Calculated properties

compound	case	method	remark	result
amorphous In-Zn oxide (In:Zn = 1:2)	O atom (bonded to 2 In and 2 Zn; 2.83 Å from the defect) (the higher in coupling of 2 such) at an O vacancy holding one H (charge -1; as H on metal; the missing O was bonded to 1 In and 3 Zn; nearest metals Zn at 1.9 Å, Zn at 2.1 Å, In at 2.3 Å, Zn at 2.4 Å and Zn at 2.8 Å)	r²SCAN	such values missed their lab check; a learned potential made the glass; it may ionize in a larger cell; metals trap two of the electrons, and in HSE06 such forms are almost never as stable as charge +1	quadrupole coupling C_Q of ¹⁷O 2.76 MHz; field-gradient asymmetry η 0.86
amorphous mixed oxide of indium, gallium and zinc in the atomic proportions 4:1:1	O atom (bonded to 2 In and 1 Ga; 3.82 Å from the defect) at interstitial H (charge -1; as a hydroxyl; nearest metals Zn at 2.3 Å, In at 2.6 Å, In at 2.6 Å, Zn at 2.9 Å and In at 3.0 Å)	r²SCAN	such values missed their lab check; a learned potential made the glass; it may ionize in a larger cell; metals trap two of the electrons, and in HSE06 such forms are almost never as stable as charge +1	quadrupole coupling C_Q of ¹⁷O 4.36 MHz; field-gradient asymmetry η 0.64
amorphous mixed oxide of indium, gallium and zinc in the atomic proportions 10:1:1	O atom (bonded to 3 In and 1 Zn; 3.02 Å from the defect) at an O vacancy with one H 3.3 Å away (charge -1; as H on metal; the missing O was bonded to 2 Ga and 1 Zn; the metals nearest to the vacant site are Ga at 1.6 Å, In at 2.0 Å, Ga at 2.2 Å, Zn at 3.3 Å and In at 3.7 Å)	r²SCAN	such values missed their lab check; a learned potential made the glass; it may ionize in a larger cell; metals trap two of the electrons, and in HSE06 such forms are almost never as stable as charge +1; includes a lasting rearrangement of the glass	quadrupole coupling C_Q of ¹⁷O -1.57 MHz; field-gradient asymmetry η 0.16
Ga-Zn-O in the amorphous phase (Ga:Zn at. ratio 2:1)	O atom (bonded to 1 Ga and 3 Zn; 3.98 Å from the defect) at interstitial H (charge +1; as a hydroxyl; nearest metals Zn at 2.4 Å, Ga at 2.4 Å, Ga at 2.6 Å, Zn at 2.6 Å and Ga at 2.8 Å)	LAK on r2SCAN geometries	such values missed their lab check; a learned potential made the glass; includes a lasting rearrangement of the glass	quadrupole coupling C_Q of ¹⁷O -1.27 MHz
amorphous mixed oxide of indium, gallium and zinc in the atomic proportions 2:3:1	O atom (bonded to 1 In and 2 Ga at 1.85 to 2.23 Å), pristine, quenched model 4	HSE06 on r2SCAN geometries	such values missed their lab check; a learned potential made the glass	quadrupole coupling C_Q of ¹⁷O 4.72 MHz
amorphous mixed oxide of indium, gallium and zinc in the atomic proportions 3:2:1	O atom (bonded to 1 In, 1 Ga and 1 Zn at 1.82 to 2.13 Å), pristine, quenched model 8	HSE06 on r2SCAN geometries	such values missed their lab check; a learned potential made the glass	quadrupole coupling C_Q of ¹⁷O 3.40 MHz
amorphous In-Zn oxide (In:Zn = 1:1)	O atom (bonded to 1 In and 3 Zn; 2.98 Å from the defect) at an O vacancy (charge +2; the missing O was bonded to 4 In; nearest metals In at 2.2 Å, In at 2.3 Å, In at 2.4 Å, In at 2.8 Å and Zn at 3.2 Å)	LAK on r2SCAN geometries	such values missed their lab check; a learned potential made the glass	quadrupole coupling C_Q of ¹⁷O -0.93 MHz
amorphous In-Ga oxide (In:Ga = 1:5)	O atom (bonded to 1 In and 2 Ga; 2.99 Å from the defect) at an O vacancy holding one H (charge +1; as H on metal; the missing O was bonded to 1 In and 2 Ga; nearest metals Ga at 1.8 Å, In at 2.3 Å, Ga at 3.0 Å, Ga at 3.6 Å and Ga at 3.7 Å)	r²SCAN	such values missed their lab check; a learned potential made the glass; includes a lasting rearrangement of the glass	quadrupole coupling C_Q of ¹⁷O 5.04 MHz; field-gradient asymmetry η 0.28
In-Ga-O in the amorphous phase (In:Ga at. ratio 2:1)	O atom (bonded to 2 In and 1 Ga at 1.83 to 2.33 Å), pristine, quenched model 7	r²SCAN	such values missed their lab check; a learned potential made the glass	quadrupole coupling C_Q of ¹⁷O -3.21 MHz; field-gradient asymmetry η 0.68
Ga-Zn-O in the amorphous phase (Ga:Zn at. ratio 1:5)	O atom (bonded to 4 Zn; to 5 Zn without the defect; 1.77 Å from the defect) at interstitial H (charge +1; as a hydroxyl; nearest metals Zn at 2.5 Å, Zn at 2.5 Å, Zn at 2.6 Å, Zn at 2.8 Å and Zn at 2.9 Å)	LAK on r2SCAN geometries	such values missed their lab check; a learned potential made the glass; includes a lasting rearrangement of the glass; the sign means little, as η is near 1	quadrupole coupling C_Q of ¹⁷O 3.38 MHz
amorphous mixed oxide of indium, gallium and zinc in the atomic proportions 1:4:1	O atom (bonded to 2 In and 1 Ga; to 2 In, 1 Ga and 1 Zn without the defect; 3.99 Å from the defect) at interstitial H (charge -1; as H on metal; nearest metals Ga at 1.7 Å, Zn at 1.8 Å, Ga at 2.8 Å, Ga at 3.0 Å and Ga at 3.1 Å)	r²SCAN	such values missed their lab check; a learned potential made the glass; usually not the lowest form at this charge	quadrupole coupling C_Q of ¹⁷O 4.73 MHz; field-gradient asymmetry η 0.64
In-Zn-O in the amorphous phase (In:Zn at. ratio 1:5)	O atom (bonded to 3 In and 1 Zn at 2.06 to 2.22 Å), pristine, quenched model 4	r²SCAN	such values missed their lab check; a learned potential made the glass; the sign means little, as η is near 1	quadrupole coupling C_Q of ¹⁷O 2.66 MHz; field-gradient asymmetry η 0.94
In-Zn-O in the amorphous phase (In:Zn at. ratio 2:1)	O atom (bonded to 3 In at 2.07 to 2.21 Å), pristine, quenched model 6	HSE06 on r2SCAN geometries	such values missed their lab check; a learned potential made the glass	quadrupole coupling C_Q of ¹⁷O 5.34 MHz
Ga-Zn-O in the amorphous phase (Ga:Zn at. ratio 1:1)	O atom (bonded to 2 Ga and 1 Zn; 2.79 Å from the defect) (the higher in coupling of 2 such) at an O vacancy with one H 3.9 Å away (charge -1; as H on metal; the missing O was bonded to 3 Ga; the metals nearest to the vacant site are Ga at 1.3 Å, Ga at 1.5 Å, Zn at 1.8 Å, Zn at 3.2 Å and Zn at 3.3 Å)	LAK on r2SCAN geometries	such values missed their lab check; a learned potential made the glass; metals trap two of the electrons	quadrupole coupling C_Q of ¹⁷O 4.74 MHz
Ga-Zn-O in the amorphous phase (Ga:Zn at. ratio 5:1)	O atom (bonded to 3 Ga at 1.90 to 1.91 Å), pristine, quenched model 3	r²SCAN	such values missed their lab check; a learned potential made the glass	quadrupole coupling C_Q of ¹⁷O 5.30 MHz; field-gradient asymmetry η 0.27
amorphous mixed oxide of indium, gallium and zinc in the atomic proportions 3:1:1	O atom (bonded to 2 In and 1 Ga at 1.85 to 2.21 Å), pristine, quenched model 7	HSE06 on r2SCAN geometries	such values missed their lab check; a learned potential made the glass	quadrupole coupling C_Q of ¹⁷O 4.39 MHz